Computed values

crystal & case & method & remark & result \\
\hline
gaseous C5Me5 & name: pentamethylcyclopentadienyl radical & r2SCAN-D4//ωB97X-D3(BJ) & not checked against measurements & vertical ionization energy 6.81 eV; vertical electron affinity 0.93 eV; anion vertical detachment energy 1.35 eV \\
gaseous TiF2(NMe2)2 & name: bis(dimethylamido)difluorotitanium & PBE0-D3(BJ)//ωB97X-D3(BJ) & not checked against measurements & vertical ionization energy 8.32 eV; adiabatic ionization energy 7.50 eV; adiabatic electron affinity 0.74 eV; anion vertical detachment energy 1.33 eV \\
gaseous Hf(OiPr)4 & name: tetraisopropoxohafnium & PBE0-D3(BJ)//ωB97X-D3(BJ) & not checked against measurements & vertical ionization energy 8.71 eV; adiabatic ionization energy 8.48 eV \\
gaseous SrS & name: strontium monosulfide & PBE0-D3(BJ)//ωB97X-D3(BJ) & not checked against measurements & vertical ionization energy 6.62 eV; adiabatic ionization energy 6.41 eV; vertical electron affinity 1.11 eV; adiabatic electron affinity 1.19 eV; anion vertical detachment energy 1.23 eV \\
gaseous CHF2CF2CH2F & name: 1,1,2,2,3-pentafluoropropane & ωB97M-V//ωB97X-D3(BJ) & unsure, as CCSD(T) disagrees & vertical ionization energy 12.34 eV \\
gaseous 1,3-C4F6 & name: hexafluoro-1,3-butadiene & ωB97M-V//ωB97X-D3(BJ) & unsure, as CCSD(T) disagrees & vertical ionization energy 9.90 eV \\
gaseous Hf(SiMe3)(OMe)3 & name: trimethoxo(trimethylsilyl)hafnium & PBE0-D3(BJ)//ωB97X-D3(BJ) & not checked against measurements & vertical ionization energy 7.51 eV; adiabatic ionization energy 6.82 eV \\
gaseous AlH2Me & name: dihydrido(methyl)aluminium & CCSD(T)//ωB97X-D3(BJ) & - & vertical ionization energy 10.62 eV; adiabatic ionization energy 9.58 eV \\
gaseous SiCl3(OtBu) & name: (tert-butoxy)trichlorosilane & PBE0-D3(BJ)//ωB97X-D3(BJ) & not checked against measurements & vertical ionization energy 10.36 eV; adiabatic ionization energy 9.72 eV; adiabatic electron affinity 0.36 eV; anion vertical detachment energy 2.57 eV \\
gaseous W(C6H6)(CO)2 & name: (benzene)dicarbonyltungsten & B2GP-PLYP-D3(BJ)//ωB97X-D3(BJ) & not checked against measurements & vertical ionization energy 7.15 eV; adiabatic ionization energy 7.00 eV; vertical electron affinity 1.21 eV; adiabatic electron affinity 1.42 eV; anion vertical detachment energy 1.98 eV \\
gaseous Zn(nPr) & name: propylzinc & ωB97M-V//ωB97X-D3(BJ) & not checked against measurements & vertical ionization energy 6.96 eV; adiabatic ionization energy 6.85 eV; vertical electron affinity 0.69 eV; adiabatic electron affinity 0.82 eV; anion vertical detachment energy 0.88 eV \\
gaseous PtBr4 & name: platinum tetrabromide & B2GP-PLYP-D3(BJ)//ωB97X-D3(BJ) & not checked against measurements; a ground state's spin is unsure & vertical ionization energy 9.91 eV; adiabatic ionization energy 9.72 eV; vertical electron affinity 4.35 eV; adiabatic electron affinity 4.48 eV \\